First-principles data

scheelite-type ZrGeO4(001) surface, 8.0 Å thick film by optB88-vdW (remark: doubtful: it includes the strain energy of another functional's geometry) => surface energy σ 1.30 J m⁻²
orthorhombic tridymite (SiO2) (C2221), (110) facet, 4.4 Å thick film by WC (remark: doubtful: it includes the strain energy of another functional's geometry) => surface energy σ 0.53 J m⁻² [expt.: SiO2 (amorphous): mean surface energy 0.27 J/m² (surface enthalpy)]
ZrOS (P213), (001) surface, 5.6 Å film by DFT-LDA => surface energy σ 1.50 J m⁻²
tetragonal MoGeSi(100) surface (I4mm), 11.5 Å thick film by r²SCAN => surface energy σ 2.44 J m⁻²
rhombohedral ordered ZnS0.5Se0.5(11-20) surface (R3m), 5.8 Å thick film by GGA-PBEsol => surface energy σ 0.49 J m⁻²
wurtzite InSb(11-20) surface, 9.2 Å thick film by PET-OMAD-S (machine-learned potential) => surface energy σ 0.38 J m⁻²
monoclinic B3AlP2As2(010) surface (Cm), 6.8 Å thick film by GGA-PBE (remark: doubtful: it includes the strain energy of another functional's geometry) => surface energy σ 0.84 J m⁻²
MoSi2-type Au2Al(001) surface, 4.4 Å thick film by PET-OMAD-S (machine-learned potential) => surface energy σ 1.28 J m⁻²
rhombohedral InGaZnO4(11-20) surface (R3m), 8.3 Å thick film by AM05 (remark: doubtful: it includes the strain energy of another functional's geometry) => surface energy σ 1.14 J m⁻²
wurtzite CdSe (P63mc), (10-10) surface, 11.4 Å film by r²SCAN => surface energy σ 0.33 J m⁻²
tetragonal Ag2S(100) surface (P43212), 4.5 Å thick film by GGA-PBEsol => surface energy σ 0.44 J m⁻²
AgI (Fm-3m), (110) surface, 10.6 Å film by GGA-PBEsol => surface energy σ 0.30 J m⁻²
orthorhombic YAl2N3(110) surface (Cmc21), 15.0 Å thick film by GGA-PBEsol => surface energy σ 1.73 J m⁻²
ZrTiO4 (P21/m), (010) surface, 3.8 Å film by GGA-PBEsol => surface energy σ 0.46 J m⁻²
orthorhombic TiNbO4(100) surface (Cmmm), 13.2 Å thick film by GGA-PBEsol => surface energy σ 0.74 J m⁻²
cubic NiO(001) surface, 6.3 Å thick film by SevenNet-l3i5 (machine-learned potential) (remark: not the ground state) => surface energy σ 1.29 J m⁻²